Computed values

At the r2SCAN+rVV10 level, TbYH2I4 in P-6m2 shows an electron effective mass mn* (density of states) of 4.0 m_0, a Nc at 300 K of 2e+20 cm⁻³, an energy difference between the first and second conduction bands of 0.34 eV, a hole effective mass of 1.1 m_0, a density-of-states mass md* for holes of 1.8 m_0 and a NV (300 K) of 6e+19 cm⁻³.
At the r2SCAN+U+rVV10 level, RbK2Cu2Cl7 in I4/mmm shows a shortest Cu–Cl bond length of 2.32 Å, a shortest K–Cl bond length of 3.09 Å and a shortest Rb–Cl bond length of 3.38 Å.
According to r2SCAN+rVV10, C₁₃H₁₂N₂O₄ in P2₁, #4 has an effective mass of electrons of 5.30 m_0.
At the r2SCAN+rVV10 level, AuSn2Bi in Cmcm shows a σ_abs/V for a small spherical nanoparticle in water at λ = 400–700 nm of 10 μm²/μm³ and a σ_abs/V for a small spherical nanoparticle in water at λ = 700–1350 nm of 2.5 μm²/μm³.
According to r2SCAN meta-GGA, CrPa2O7 in R-3m has a volume per atom of 12.1 A^3/atom.
At the r2SCAN+rVV10 level, ordered KBr₀.₆₂₅Cl₀.₃₇₅ in R3̄m, #166 shows a shortest K–Cl bond length of 3.16 Å and a shortest K–Br bond length of 3.21 Å.
At the r2SCAN meta-GGA level, W2Ni21B6 in Fm-3m shows a W 5d electron count per atom (filled states) of 4.9, a tungsten 5d band centre (filled states only, Fermi level at zero) of -3.62 eV, a Ni 3d electron count per atom (filled states) of 8.8, a nickel 3d band centre (filled states only, Fermi level at zero) of -2.38 eV, a B 2p electron count per atom (filled states) of 2.8 and a boron 2p band centre (filled states only, Fermi level at zero) of -4.97 eV.
According to r2SCAN meta-GGA, Ir₂SrGeAs in I4mm, #107 has a Ge quadrupolar coupling constant CQ (absolute value) of 6.63 MHz, a highest zero-field quadrupole resonance frequency of the Ge nuclei of 1.11 MHz, an As-site Vzz of -1.70 ×10²¹ V/m², an As-site field-gradient asymmetry parameter of 0.00, an As quadrupolar coupling constant CQ (absolute value) of 12.8 MHz and a highest zero-field quadrupole resonance frequency of the As nuclei of 6.40 MHz.